Compound & Case & Functional & ⟨d⟩ of the stretching bonds [Å] & Cartesian harmonic force constant k coupling the two atoms along their bond [eV/Å²] & H···O H-bond distance [Å] \\
\hline
OH-terminated α-cristobalite SiO$_2$(101) with 4.9 single Si-OH groups per nm² & band of the O-H stretch of weakly hydrogen-bonded OH bonded to Si (one mode per cell) at the reacting site before the step O-H* + InMe3 → O-InMe2* + CH4, cell area 1.6 nm² & r2SCAN+rVV10 & 0.968 & 47.1 & 2.30 \\